formula & symmetry & system & method & remark & result & expt. \\
\hline
tin zinc sulfide (SnZnS$_2$) & Pm, no. 6 & - & DFT-LDA & - & frequency of the lowest Γ-point optical mode (negative values denote imaginary frequencies) 57.26 1/cm & - \\
titania-II & Pbcn, no. 60 & +1.6% uniaxial deformation along [001], cell otherwise fixed & Buckingham (force field) & - & frequency of the lowest Γ-point optical mode (negative values denote imaginary frequencies) 223.8 1/cm & - \\
CuAu-ordered Ga$_2$SbAs & P$\bar{4}$m2, no. 115 & +0.75% (100) biaxial strain & r2SCAN meta-GGA & - & frequency of the lowest Γ-point optical mode (negative values denote imaginary frequencies) 68.08 1/cm & - \\
intermetallic Ag$_6$InSn & P4/mmm, no. 123 & - & PET-OMAD-S (machine-learned potential) & - & frequency of the lowest Γ-point optical mode (negative values denote imaginary frequencies) 65.99 1/cm & - \\
B$_2$NP & P3m1, no. 156 & - & DFT (PBEsol) & - & frequency of the lowest Γ-point optical mode (negative values denote imaginary frequencies) 266.3 1/cm & - \\
Ba2FeVO6 & P4/mmm & - & CHGNet 0.3.0 (machine-learned potential) & - & frequency of the lowest Γ-point optical mode (negative values denote imaginary frequencies) -272.4 1/cm & - \\
alpha-quartz SiO2 & P3221 & - & DFT (PBEsol) & - & frequency of the lowest Γ-point optical mode (negative values denote imaginary frequencies) 121.4 1/cm; average high-frequency dielectric constant 2.481 & electronic permittivity 2.4 (α-quartz) \\
Si$_2$CGe & P3m1, no. 156 & - & r2SCAN meta-GGA & - & frequency of the lowest Γ-point optical mode (negative values denote imaginary frequencies) 117.6 1/cm & - \\
intermetallic MnPt$_2$Co & P3m1, no. 156 & - & PET-OMat-S (machine-learned potential) & not the ground state & frequency of the lowest Γ-point optical mode (negative values denote imaginary frequencies) 42.14 1/cm & - \\
intermetallic TiCuAl$_4$ & Cmme, no. 67 & - & PET-MAD-S 1.6 (machine-learned potential) & - & frequency of the lowest Γ-point optical mode (negative values denote imaginary frequencies) 55.47 1/cm & - \\
gallium aluminum antimonide (GaAlSb$_2$) & R3m, no. 160 & -0.75% [0001] uniaxial strain & DFT (PBEsol) & - & frequency of the lowest Γ-point optical mode (negative values denote imaginary frequencies) 42.81 1/cm & - \\
FeSeS & Pmn2$_1$, no. 31 & (100)-plane biaxial strain: +2.4%, cell clamped out of plane & DFT (PBEsol) & - & frequency of the lowest Γ-point optical mode (negative values denote imaginary frequencies) 157.2 1/cm & - \\
BaSrTi2O6 & R3m & -1% biaxial strain in the (0001) plane & DFT (PBEsol) & - & frequency of the lowest Γ-point optical mode (negative values denote imaginary frequencies) 87.57 1/cm; average high-frequency dielectric constant 6.282; n$_{avg}$ (long-wavelength limit, mean over directions) 2.506 & Ba0.5Sr0.5TiO3 (alloy, Pm-3m): electronic permittivity 5.48 (298 K, square of refractive index, film deposited at 50% OMR, refractive index squared), refractive index 2.37 (film, at 600 nm, 298 K) \\
cadmium mercury sulfide (CdHg$_4$S$_5$) & R3m, no. 160 & - & PET-MAD-S 1.6+D3(BJ) (machine-learned potential) & - & frequency of the lowest Γ-point optical mode (negative values denote imaginary frequencies) 15.75 1/cm & - \\
In$_2$SbAs & P$\bar{4}$m2, no. 115 & -1.5% [001] uniaxial strain & MACE-MPA-0 (machine-learned potential) & - & frequency of the lowest Γ-point optical mode (negative values denote imaginary frequencies) 40.74 1/cm & - \\
niobium vanadium oxide (NbV$_3$O$_8$) & Immm, no. 71 & - & PET-OMat-S (machine-learned potential) & - & frequency of the lowest Γ-point optical mode (negative values denote imaginary frequencies) -92.98 1/cm & - \\
ScInN2 & P4/mmm & +1.5% uniaxial strain along [001] & PET-OMat-S+D3(BJ) (machine-learned potential) & - & frequency of the lowest Γ-point optical mode (negative values denote imaginary frequencies) 155.9 1/cm & - \\
zirconium mononitride & P6$_3$/mmc, no. 194 & (0001)-plane biaxial strain: +1.6%, cell clamped out of plane & r2SCAN meta-GGA & - & frequency of the lowest Γ-point optical mode (negative values denote imaginary frequencies) 163.3 1/cm & - \\
silver zirconium sulfide (AgZrS$_2$) & R3m, no. 160 & in the LiZrS$_2$ lattice & PET-OMat-S (machine-learned potential) & - & frequency of the lowest Γ-point optical mode (negative values denote imaginary frequencies) 67.34 1/cm & - \\
Ga$_4$As$_3$Sb & Amm2, no. 38 & - & WC & - & frequency of the lowest Γ-point optical mode (negative values denote imaginary frequencies) 46.93 1/cm & - \\
lithium niobite & P6$_3$/mmc, no. 194 & (0001)-plane biaxial strain: +1%, cell clamped out of plane & DFT (PBE) & - & frequency of the lowest Γ-point optical mode (negative values denote imaginary frequencies) 62.05 1/cm; average high-frequency dielectric constant 8.760; n$_{avg}$ (long-wavelength limit, mean over directions) 2.960 & - \\
Al$_4$SeS$_3$ & P3m1, no. 156 & - & PET-OMAD-S+D3(BJ) (machine-learned potential) & - & frequency of the lowest Γ-point optical mode (negative values denote imaginary frequencies) -46.45 1/cm & - \\
Al3PAs2 & Imm2 & at 3 GPa & GFN1-xTB (tight binding) & - & frequency of the lowest Γ-point optical mode (negative values denote imaginary frequencies) 59.99 1/cm & - \\
Cd$_2$SSe & P3m1, no. 156 & +1.5% [0001] uniaxial strain & DFT (PBE) & - & frequency of the lowest Γ-point optical mode (negative values denote imaginary frequencies) 37.55 1/cm & - \\